Simulation summary

trigonal NbHf₂Se₂Te₄ in P3m1 was studied in rVV10, where its density of states within about 0.2 eV of the Fermi level equals 0.634 states/eV per atom. Within HSE06+D3, monoclinic Mg₂CdSn₃O₆ in Cm is found to have a volume of 17.2 Å³/atom. monoclinic Ta₂Nb₇ in C2/m was studied in DFT (PBEsol), where its lowest optical phonon at the zone centre (negative if imaginary) equals 83.54 cm⁻¹. rhombohedral Cs₂InBiI₆ in R-3 was studied in DFT (PBEsol), where its electron effective mass equals 0.12 m_e. Within vdW-DF3-opt2, orthorhombic HfWTi₂Si₄ in Pmm2 (P = 9 GPa) is found to have a volume of 14.7 Å³/atom. C15 HfMo₂ was studied in PET-OMat-S (machine-learned potential) (remark: without LO-TO splitting), where its highest zone-center phonon equals 340 cm-1. tetragonal Rb₂MoOCl₅ in I4mm ((110) biaxial strain, ε = +1%) was studied in mBJ, where its calculated band gap equals 2.00 eV. Within HSE06 hybrid DFT, monoclinic K₂ThCu₂S₄ in C2/m is found to have a volume of 23.4 Å³/atom. Within WC, Ru7Pt in P4/mmm is found to have a density of states within about 0.2 eV of the Fermi level of 1.006 states/eV per atom. Mn3FeCo2Ni6 in Pmm2 (-2% biaxial strain in the (001) plane) was studied in HISS, where its magnetic moment equals 1.80 μB/atom. Within r2SCAN meta-GGA, cubic Ir₃Ga in Fm-3m is found to have a volume of 14.6 Å³/atom. tetragonal TiCo₄Ge₃ in I4/mmm (P = 9 GPa) was studied in r2SCAN meta-GGA, where its magnetic moment equals 0.48 μB/atom. Within SevenNet-l3i5 (machine-learned potential), monoclinic RbCo₃O₆ in C2/m ((010) biaxial strain, ε = +2%) is found to have a volume of 14.4 Å³/atom. Nb2NiAl3 in R-3m was studied in MACE-MPA-0 (machine-learned potential), where its formation energy equals -0.52 eV/atom. Within r2SCAN meta-GGA, tetragonal Cs₂CuAuCl₆ in I4/mmm is found to have an elastic Debye temperature of 160.1 K. Within r2SCAN+rVV10, antiperovskite tetramanganese nitride in Pm-3m is found to have a magnetic moment of 2.78 μB/atom. In experiments on it, the saturation moment per atom is 0.192 μB (0 K). Within HISS, rhombohedral MgTi₂C in R3m is found to have a volume of 15.1 Å³/atom. Within SCAN+rVV10, rhombohedral Hg₂Mg₃Se₅ in R3m is found to have a calculated smallest direct gap of 0.379 eV. Within MACE-MPA-0 (machine-learned potential), orthorhombic Ba₄Sr₆PdPt in Pmmm is found to have a volume of 49.9 Å³/atom. tetragonal Ni₉InSn₂ in P4/mmm was studied in PET-OMat-S (machine-learned potential), where its bulk modulus equals 163 GPa. Within GW (G0W0@PBE), K3AlF6 in Fm-3m (started as Fm-3m) is found to have a calculated smallest direct gap of 10.21 eV. tetragonal HfPd₂In in P4/mmm (uniaxial strain ∥ [100]: -0.75%) was studied in MS-PBEl, where its calculated band gap equals 0.00 eV. In experiments on unstrained HfPd2In (Heusler, Fm-3m), the band gap is 0 eV (a metal, no gap). Within r2SCANh, Mg3Cd3Se4Te2 in P3m1 is found to have a calculated smallest direct gap of 1.573 eV. Within HSE06+D3, monoclinic CH₇P₇O₄ in Pc is found to have a density of 1.772 g/cm³, a mean distance to the nearest neighbour of 1.480 Å, a lattice constant a of 3.755 Å, a lattice constant b of 8.735 Å, a lattice constant c of 17.29 Å and a β of the conventional cell of 97.52 °. Within DD-RSH-CAM, monoclinic C₈H₁₈As₂O₄ in C2/m is found to have a calculated smallest direct gap of 7.861 eV. tetragonal Ba₃LiMg₄ in P4/mmm was studied in r2SCAN meta-GGA, where its volume equals 36.6 Å³/atom. tetragonal Li₂MgSiS₄ in I-4 ((001) biaxial strain, ε = -1%) was studied in r2SCAN meta-GGA, where its electron effective mass equals 0.49 m_e. Within LAK, cubic SrPb₃Po₄ in Pm-3m is found to have a formation energy of -0.65 eV/atom. Within DFT (PBEsol), orthorhombic LiSnNO in Pmmn is found to have an electron effective mass of 0.24 m_e. Within SevenNet-l3i5 (machine-learned potential), tetragonal Lu₂CuO₄ in I4/mmm (remark: without LO-TO splitting) is found to have a highest zone-center phonon of 629 cm-1. Within HSE06 hybrid DFT, La2NiZrO6 in R-3 (remark: not the ground state) is found to have a formation energy of -3.14 eV/atom. Within SevenNet-l3i5 (machine-learned potential), IrGe4 in P3121 (-1% uniaxial strain along [11-20]) is found to have a volume of 18.0 Å³/atom.